{"compound": "SiC", "space_group": "P63mc", "system": "Cu on Si's site at the C core of the basal 90° Shockley partial, 4H polytype, Burgers vector 1/3⟨1-100⟩, line along ⟨11-20⟩, glide plane (0001), core structure: glide set, with the double-period reconstruction, one defect per 12.3 Å of line", "method": "r2SCAN", "d_NN(Cu), bulk, q = -1 [Å]": 1.99, "Lowdin charge of Cu, bulk defect in charge state -1 [e]": 1.12, "local magnetic moment of Cu in the bulk host, charge state -1 (Hirshfeld partitioning) [μ_B]": 0.62}
{"compound": "an extra Cu atom in amorphous MgSiO3", "system": "charge +2, mean over cells' lowest sites", "method": "r2SCAN", "remark": "this method missed its lab check; a learned potential made the glass", "shortest interatomic distance from Cu [Å]": 1.88}
{"compound": "an extra Cu atom in hydrogenated amorphous silicon nitride (SiN:H) with 20% H", "system": "charge +1, mean over cells' lowest sites", "method": "r2SCAN", "remark": "this method missed its lab check; the glass is a bond-switching model; the guest binds to a flaw of the glass in some cells", "shortest interatomic distance from Cu [Å]": 1.88}
{"compound": "Cu atom inserted into amorphous Al3O3N", "system": "charge state +2, averaged over the lowest-energy site in each cell", "method": "r2SCAN", "remark": "this method missed its lab check; a learned potential made the glass; charge or spin leaves the guest in some cells", "shortest interatomic distance from Cu [Å]": 1.84}
{"compound": "Cu atom inserted into amorphous SiO2", "system": "charge state +1, averaged over the lowest-energy site in each cell", "method": "r2SCAN", "remark": "this method missed its lab check; a learned potential made the glass", "shortest interatomic distance from Cu [Å]": 1.91}
{"compound": "an extra Cu atom in amorphous ZrO2", "system": "charge +1, mean over cells' lowest sites", "method": "r2SCAN", "remark": "this method missed its lab check; a learned potential made the glass", "shortest interatomic distance from Cu [Å]": 1.92}
{"compound": "rhodium (Rh)", "space_group": "Fm-3m", "system": "Cu solute substituting for Rh at the edge dislocation with Burgers vector 1/2⟨110⟩, Burgers vector b = 1/2⟨110⟩, ξ = ⟨112⟩, glide on (111), linear defect density of 1 per 9.3 Å", "method": "PBEsol", "Cu nearest-neighbour distance at the dislocation core [Å]": 2.5, "Löwdin Q(Cu), core site [e]": 0.55, "distance r from the core center, most stable site [Å]": 3.8, "ΔV/V (Voronoi) of its most favorable site in the clean core [%]": -2.2}
{"compound": "GaAs", "space_group": "F-43m", "system": "interstitial Cu at the Ga core of the 30° Shockley partial, Burgers vector 1/6⟨112⟩, line along ⟨110⟩, glide plane (111), core structure: glide set, with its core atoms paired along the line, one defect per 16.0 Å of line", "method": "r2SCAN", "d_NN(Cu), bulk, q = +1 [Å]": 2.49, "Lowdin charge of Cu, bulk defect in charge state +1 [e]": 0.84}